1. O at the Σ5 (210)[001] symmetric tilt grain boundary in fcc Rh, one solute atom per 0.81 nm²: RPBE (remark: the same calculation in r2SCAN missed its lab check) segregation energy from an interstitial site in bulk Rh (negative if bound) (most stable site) -1.38 eV